Simulation summary

Crystal  Symmetry  Case  Theory  Remark  Result
V4Co5  I4/mmm  -  PET-OMat-S (machine-learned potential)  -  volume 11.5 Å^3/atom
Ta3Cr  P4/mmm  Ta_{Cr}^{×}, 32-site supercell, μ_Cr at the Cr-rich limit  HSE  doubtful: it includes the strain energy of another functional's geometry  formation enthalpy -0.60 eV